DFT results

| Compound | Space group | Case | Theory | Remark | Result |
|---|---|---|---|---|---|
| InScN2 | I4_1/amd | - | PET-OMAD-S+D3(BJ) (machine-learned potential) | - | isotropic shear modulus μ (Hill approximation) 117.4 GPa; Young's modulus (Voigt–Reuss–Hill average) 292.5 GPa; elastic tensor component C11 325.7 GPa; elastic tensor component C12 104.7 GPa; elastic tensor component C13 130.6 GPa; elastic tensor component C33 346.0 GPa |
| ZnBe3SeTe3 | Pm | - | MACE-MPA-0 (machine-learned potential) | - | isotropic shear modulus μ (Hill approximation) 33.44 GPa; Young's modulus (Voigt–Reuss–Hill average) 85.19 GPa; Voigt-Reuss-Hill Poisson ratio ν_VRH 0.274; longitudinal acoustic velocity (polycrystalline average) 4.647 km/s; shear sound speed (polycrystalline) 2.594 km/s; θ_D from elastic constants 301.7 K |
| Pd2InSn | P4/mmm | - | WC | doubtful | average band velocity magnitude at E_F 8.143 10⁵ m/s |
| Pt2ZrMgSr | I-4m2 | - | r2SCAN meta-GGA | - | average DOS within approximately ±0.2 eV of the Fermi level 0.727 states/eV per atom |
| Ga2Sb2TeS3Se2 | P1 | - | GW (G0W0@r2SCAN) | - | computed minimum vertical band gap 2.365 eV |
| GaIn3S3Se3 | R3 | under biaxial strain of -3% in the (0001) plane | GGA-PBEsol | - | elastic strain energy 18.92 meV atom⁻¹; mean in-plane stress σ_∥ (positive = tensile) -4.579 GPa |
| MoZrSe3Te | P3m1 | 4 GPa | r2SCAN+rVV10 | - | lattice parameter along the a axis 3.442 Å; c 12.91 Å; crystal density 6.915 g/cm³; mean NN distance 2.627 Å; shortest Mo–X distance (X in the first shell) 2.552 Å; maximum distance from Mo to its first-shell neighbors 2.553 Å |
| HfMgN2 | I4_1/amd | - | RPA@r2SCAN | - | ΔH_f -1.60 eV atom⁻¹ |